Calculated properties

Calculations on La2Pt5Zn3 (space group #72) with r2SCAN yield a resistivity times mean free path along worst axis of 44.3 ×10⁻¹⁶ Ω m².
Calculations on NbPd9Cu2 (space group #123) with r2SCAN yield a resistivity times mean free path along worst axis of 14.5 ×10⁻¹⁶ Ω m².
With r2SCAN, we obtain for Hf2PtAl2 (space group #127) a resistivity times mean free path along worst axis of 34.4 ×10⁻¹⁶ Ω m².
With r2SCAN, we obtain for La2MnPt6B (space group #166) a resistivity times mean free path along worst axis of 47.1 ×10⁻¹⁶ Ω m².
Calculations on VRu6Ga5 (space group #71) with r2SCAN yield a resistivity times mean free path along worst axis of 17.3 ×10⁻¹⁶ Ω m².
Calculations on Sr2GaBiP (space group #11) with r²SCAN+rVV10 yield a resistivity times mean free path along worst axis of 320 ×10⁻¹⁶ Ω m².
With r2SCAN, we obtain for LaRhIr2Ga4 (space group #166) a resistivity times mean free path along worst axis of 50.2 ×10⁻¹⁶ Ω m².
Calculations on Ca5Au2Sb (space group #140) with r2SCAN yield a resistivity times mean free path along worst axis of 38.9 ×10⁻¹⁶ Ω m² and a spin polarisation of current of 18 %.
With r²SCAN+U, we obtain for Ca3LaMn2Ir2O12 (space group P1) a resistivity times mean free path along worst axis of 133 ×10⁻¹⁶ Ω m² and a spin polarisation of current of 100 %.
Calculations on CsPb(CO3)2 (space group #15) with r2SCAN yield a resistivity times mean free path along worst axis of 924 ×10⁻¹⁶ Ω m².
Calculations on TiTeSe (space group #12) with r²SCAN+rVV10 yield a resistivity times mean free path along worst axis of 232 ×10⁻¹⁶ Ω m².
Calculations on SnGeP2 (space group Ima2) with r2SCAN yield a resistivity times mean free path along worst axis of 74.7 ×10⁻¹⁶ Ω m².